{"formula": "O vacancy with one H inside, in amorphous InNbO (cation ratio In:Nb = 5:1)", "case": "6 sampled sites that can trap electrons, Fermi level at the conduction band minimum", "xc": "HISS", "remark": "a learned potential made the glass; not checked against measurements; single trapped electrons weren't searched, and may be lower in hybrids", "proportion of sites with a stable charge of +1 [%]": 100}